Simulation summary

formula	space group	case	theory	substitution energy [eV]
Cu4TiTe4	I-42m	P substituting for Te, 1 in 16	DFT (PBEsol)	0.46